DFT results

scandium gallium nitride (Sc$_{4}$GaN$_{5}$) [No. 166] / DFT-PBEsol (remark: doubtful: the gap is so narrow that the bands may be inverted) / directional harmonic mean hole mass ⟨1/m$_{h}$*⟩⁻¹ 0.640 m_e